Calculated properties

| Compound | Symmetry | System | Method | Remark | Result |
|---|---|---|---|---|---|
| HgSnCO | R3m | point defect Vac_Hg⁰, simulation box of 64 atoms | r2SCAN meta-GGA | doubtful: the moment doesn't fit the electron count, so bands are partly filled on this k-mesh | net spin moment of the cell 1.5 μB; largest spin moment on one atom 0.570 μB |
| YInGa₂N₄ | I4̄ | point defect Ca_Y, 1 out of 4 | r2SCAN meta-GGA | - | net spin moment of the cell 0.999 μB; largest spin moment on one atom 0.168 μB |
| LuScB₂O₆ | R3̄ | point defect Ca_Lu, 1 out of 4 | mBJ | - | net spin moment of the cell 1 μB; largest spin moment on one atom 0.091 μB |
| Zr₂S₃Se | P3m1 | point defect Vac_S⁰ (site 2 of 3), simulation box of 24 atoms | DFT-LDA | doubtful: the moment doesn't fit the electron count, so bands are partly filled on this k-mesh | net spin moment of the cell 1.664 μB; largest spin moment on one atom 0.454 μB |
| Mg₂Cd₃ZnTe₆ | P2 | point defect Bi_Cd (site 1 of 2), 1 out of 6 | HSE03 | doubtful | net spin moment of the cell 1 μB |
| YAl₅N₆ | P3m1 | point defect Ge_Al (site 2 of 5), 1 out of 15 | DFT (PBEsol) | - | net spin moment of the cell 0.920 μB; largest spin moment on one atom 0.149 μB |
| InGaAlP₃ | P3m1 | point defect Mg_In, 1 in every 4, with +1% equibiaxial strain parallel to (0001) in the ordered crystal's frame | DFT (PBE) | doubtful | net spin moment of the cell 0.212 μB; largest spin moment on one atom 0.019 μB |
| SnGe₂Si₃N₈ | Pm | point defect Sb_Ge (site 1 of 2), 1 out of 4 | r2SCAN meta-GGA | doubtful | net spin moment of the cell 0.926 μB |
| potassium tetrabromopalladate(II) | P4/mmm | point defect Se_Br, 1 out of 16 | DFT (PBE) | - | net spin moment of the cell 1 μB; largest spin moment on one atom 0.324 μB |
| alpha-cristobalite silica | P4₁2₁2 | point defect B_Si, 25% B-doped | DFT-LDA | - | net spin moment of the cell 1 μB; largest spin moment on one atom 0.189 μB |
| mawbyite (H₂PbFe₂As₂O₁₀) | - | point defect Pt_Fe, 25% Pt-doped | DFT (PBE) | not the ground state | net spin moment of the cell 14 μB; largest spin moment on one atom 3.709 μB |
| ZnSb2O4 | P42/mbc | Mn substituting for Zn, 1 in 4 | r2SCAN meta-GGA | - | net spin moment of the cell 5 μB; largest spin moment on one atom 4.145 μB |